According to DFT-r2SCAN, the (110) surface of Ir4Rh (space group I4/m) (8.5 Å film) has a work function Φ of 5.16 eV.

At the DFT-PBEsol level, a film, in (100) orientation, of PdPb2 (about 14 Å thick, with indium in place of the outermost lead) shows an average DOS within approximately ±0.2 eV of the Fermi level of 0.577 states/eV per atom.

At the DFT (LDA) level, a neutral magnesium vacancy (V_Mg) (next to 2 Ga and 10 Mg) in Mg14GaSn (space group P-6m2) (periodic cell with 32 atoms) shows an average DOS within approximately ±0.4 eV of the Fermi level of 0.418 states/eV per atom.

According to r2SCAN+rVV10+SOC, Zn substituting for Ga in Ti4GaGeN2 (space group P-6m2) (1 in 4) has an average DOS within approximately ±0.4 eV of the Fermi level of 0.459 states/eV per atom.

According to DFT (LDA), the (100) facet of TiMo8 (space group C2/m) (6.0 Å slab) (remark: doubtful: it includes the strain energy of another functional's geometry) has a surface energy σ of 3.66 J/m2.

At the DFT-r2SCAN level, Ti3TaIn2C2 (space group P3m1) shows a V/N of 15.1 Å^3/atom.

At the optPBE-vdW level, the (001) facet of CoPt2 (space group Cmcm) (5.7 Å slab) shows an average DOS within approximately ±0.2 eV of the Fermi level of 1.430 states/eV per atom, a spin polarisation near the Fermi level of -41.72 % and a highest spin moment of any atom of 1.955 μ_B.

According to r2SCAN+D3(BJ), the (010) facet of Mg6S5Se (space group C2/m) (5.5 Å slab) (remark: doubtful: it includes the strain energy of another functional's geometry) has a surface energy σ of 1.41 J/m2.

According to optB88-vdW, neutral iridium on the hafnium site (Ir_Hf) (next to 8 Zn) in Hf4IrZn3 (space group Pmmm) (periodic cell with 32 atoms) has an average DOS within approximately ±0.4 eV of the Fermi level of 0.654 states/eV per atom.

According to DFT-HSE06, Sn2Se3 (space group Pnma) has a calculated direct gap Eg,dir of 1.048 eV.

According to DFT-r2SCAN, a neutral interstitial helium atom (He_i) in Ti4Al5 (space group I4/mmm) (periodic cell with 27 atoms) has an average DOS within approximately ±0.4 eV of the Fermi level of 0.640 states/eV per atom.

According to EAM (force field), FePd2Cu (space group I4/mmm) has a bulk modulus of 163 GPa.